First-principles data

When PF3 adlayer on Si-terminated NiSi2(111) (1.15 nm² cell) is calculated with r2SCAN+rVV10//rev-vdW-DF2 (remark: not checked against measurements), the coverage-averaged adsorption energy at 1.7/nm², per adsorbate, negative when stable is -0.29 eV and the coverage-averaged adsorption energy at 2.6/nm², per adsorbate, negative when stable is -0.32 eV.